Calculated properties

We ran DFT-r2SCAN on Nb3 S8 Ta1 (Immm) (remark: doubtful: the cell and its end members may not have kept one structure) and found that its energy of mixing ΔE_mix (reference states: NbS2 and TaS2, both in space group P42/mnm) is -3.147 meV/atom.